{"formula": "CoCp(CO)2 adsorbed on amorphous Al2O3 with 7.2 F per nm²", "case": "molecular adsorption, coverage 0.90 nm⁻²", "xc": "r2SCAN+rVV10", "remark": "one small patch, and a learned potential made the glass; the surface is metastable, as it has a lower form; a bond of the surface opens", "minimum O-Al distance between adsorbate O and surface Al [Å]": 1.99, "largest Δr(Co–C) upon adsorption [Å]": -0.042, "maximum adsorption-induced C–C bond length change [Å]": -0.037, "largest Δr(C–O) upon adsorption [Å]": 0.032}